Calculated properties

According to HSE06 fit to orders, Sr2CuTaO6 in I4/m, tetragonal (transition: Néel) has a MFA antiferromagnetic ordering temperature T_N by total-energy mapping with the HSE06 hybrid functional of 206 K, a Curie–Weiss temperature ΘCW from a spin-model fit to HSE06 energies of magnetic orders of -196 K, a magnon bandwidth from HSE06 energy mapping of 54 meV and a magnon speed from a fit to HSE06 energies of magnetic configurations of 38.9 km s⁻¹.